First-principles data

[MACE-MPA-0 (machine-learned potential)] ordered NiGe0.5Si0.5 in P2_1: bulk modulus K = 156 GPa
[PBEsol+D3] Se2SnZn in R3m: bulk modulus K = 39 GPa
[EAM (force field)] AlCoPtTi in Pmmm (remark: doubtful: it relaxed to a cell whose proportions differ from the given one's by over 8%): bulk modulus K = 172 GPa
[PET-MAD-S 1.6 (machine-learned potential)] Cs2HgTeS in Pmc21: bulk modulus K = 13 GPa
[PET-OMAD-S (machine-learned potential)] CNb4Si3 in Pm-3m: bulk modulus K = 178 GPa
[PBE+D3(BJ)] ordered WSe1.5Te0.5 in Pmc2_1: bulk modulus K = 54 GPa
[DFT-PBEsol] gallium(III) antimonide: bulk modulus K = 52 GPa [measured: bulk modulus 55 GPa (crystalline)]
[PET-OMat-S (machine-learned potential)] Ge4S2SeTe in Cm (remark: doubtful: it relaxed to a cell whose proportions differ from the given one's by over 8%): bulk modulus K = 29 GPa